First-principles data

1. amorphous HfO2 with 6.7 OH per nm², reaction Hf(NMe2)4 → HfC8H24N4(H)* (in which the surface's O-H bond parts, with what it took from the surface in brackets; Hf(NMe2)4 = tetrakis(dimethylamido)hafnium) at a full inhibitor layer of benzoic acid (bound by PhCOOH + OH* → C7H5O2* + H2O; 5.0 per nm²), less one molecule per cell,, 1.19 nm² cell, gas at 10 Pa: transition-state theory on optB88-vdW//r2SCAN+rVV10 (remark: not checked against measurements; from a constrained structure, not a true saddle; one patch of a glass that a learned potential made; with estimated vibrations) Arrhenius activation energy for reaction from the adsorbed state (250 °C) 1.56 eV, log10 k$_{fwd}$ (k$_{fwd}$ in s⁻¹, adsorbed reactant) at 250 °C -5.1, log10(k$_{rev}$/s⁻¹) at 250 °C 6.0, log10 of the site-normalized forward reaction rate in s⁻¹ at 250 °C, treating the reaction as irreversible -11.7